Compound; Symmetry; System; Method; Calculated E_g [eV]
CsCNS; Pnma; -0.5% biaxial strain in the (001) plane; HSE06@PBE; 5.4
Na2O3Te; Pma2; +1.5% uniaxial strain along [100]; DFT-PBEsol; 2.5
cubic perovskite CsF3Mg; -; -; GW (G0W0@PBE); 10.5
Al2N7PSb6; Cm; -; DFT-r2SCAN; 0.0